First-principles data

Formula, Space group, Theory, Remark, Magnetization M [Bohr magnetons per atom]
MnAl2VSe5, "Pm, #6", r²SCAN, -, 0.00
Mn3RuGaSb5, P3m1, r2SCAN+rVV10, the magnetic order is undecided, 1.10
Ni3InP5, Pmn21, r2SCAN+rVV10, -, 0.00
MnAu6Zn, "P4/mbm, #127", r²SCAN, -, 0.00